1. tetragonal Sc$_{5}$Co$_{4}$Pt in P4/mmm: r2SCAN wavelength of the reflectance dip 700 nm, reflectivity at the bottom of the spectral dip 43 %